At the optB88-vdW//r2SCAN+rVV10 level, the reaction Ru(EtCp)* + H2 → RuH* + EtCpH on amorphous Si3N4 with 4.3 NH2 and 4.3 NH per nm², carrying the product of N-H* + Ru(EtCp)(dmpd) → N-Ru(EtCp)* + Hdmpd (in-plane cell area 1.16 nm²) (remark: not checked against measurements; its edge-sharing tetrahedra may be unusually reactive; one patch of a glass that a learned potential made; the precursor's own reaction is doubtful; the reference surface relaxed to a lower form; the slab has a lower form; the surface rearranged as it relaxed) shows a reaction energy (from the separated reactants to the adsorbed products) of 0.53 eV, a reaction energy (from the separated reactants to the separated products) of 3.12 eV and a desorption energy of the gaseous product of 2.59 eV.